## Mg5AuZn2 in I4/mcm, Hg substituting for Au, 12.5% Hg
DFT-PBEsol results
average DOS within approximately ±0.4 eV of the Fermi level: 0.324 states/eV per atom

## TaFePd14 in P4/mmm
DFT (LDA) results
average DOS within approximately ±0.4 eV of the Fermi level: 1.024 states/eV per atom
spin polarization near EF: -10.41 %
largest local spin magnetic moment μ_spin: 3.172 μB

## Y₈As₃PS₃ in R3̄m, rhombohedral, neutral P on the S site (P_S), 30-atom cell
MVS results
average DOS within approximately ±0.4 eV of the Fermi level: 0.335 states/eV per atom

## SrHf₁₄Si₉ in Cm, monoclinic, close pair
HISS results
average DOS within approximately ±0.4 eV of the Fermi level: 0.377 states/eV per atom

## Sc₂Zr₂Se₃S₃ in Pm, monoclinic
DFT (LDA) results
average DOS within approximately ±0.4 eV of the Fermi level: 0.310 states/eV per atom

## Ta₃Mo₃CN₃ in P4mm, tetragonal
HISS results
average DOS within approximately ±0.4 eV of the Fermi level: 0.272 states/eV per atom

## Mg2In9Sn in P4/mmm
DFT-PBEsol results
average DOS within approximately ±0.4 eV of the Fermi level: 0.432 states/eV per atom

## Cu2VS4, sheet
vdW-DF-cx results
average DOS within approximately ±0.4 eV of the Fermi level: 0.660 states/eV per atom

## LiLa3Ti4O12 in Cm, neutral La vacancy (11-fold site), 40-atom cell
DFT-PBEsol results
average DOS within approximately ±0.4 eV of the Fermi level: 0.188 states/eV per atom

## Ag₄Si in Cc, monoclinic
BEEF-vdW results
average DOS within approximately ±0.4 eV of the Fermi level: 0.146 states/eV per atom

## ordered Ge₁.₅Si₅.₅C in P1, triclinic
DFT-PBEsol results
average DOS within approximately ±0.4 eV of the Fermi level: 0.130 states/eV per atom

## Pt₃Cu₂ in P4/m, tetragonal, neutral Cu-site vacancy (V_Cu), 30-atom cell
r²SCAN+SOC results
average DOS within approximately ±0.4 eV of the Fermi level: 0.906 states/eV per atom

## TaV₂SnS₈ in P2/m, monoclinic
BEEF-vdW results
average DOS within approximately ±0.4 eV of the Fermi level: 0.528 states/eV per atom
spin polarization near EF: 69.66 %
largest local spin magnetic moment μ_spin: 1.543 μB

## Ca₃Mg₇Zn₂ in C2/m, monoclinic, neutral H interstitial defect (Hᵢ), 36-atom cell
DFT-r2SCAN results
remark: doubtful: the cell, or its vacuum, may be too small for this result
average DOS within approximately ±0.4 eV of the Fermi level: 0.523 states/eV per atom

## MnFePt₂Ni₄ in Pmm2, orthorhombic, neutral Pt on the Ni site (Pt_Ni) (site 1 of 4), 32-atom cell
r²SCAN+rVV10 results
average DOS within approximately ±0.4 eV of the Fermi level: 0.493 states/eV per atom
spin polarization near EF: -33.60 %
net magnetic moment of the simulation cell (spin only): 42.43 μB
largest local spin magnetic moment μ_spin: 3.911 μB

## CsCl-type RhIn in Pm3̄m, cubic
DFT (LDA) results
average DOS within approximately ±0.4 eV of the Fermi level: 0.504 states/eV per atom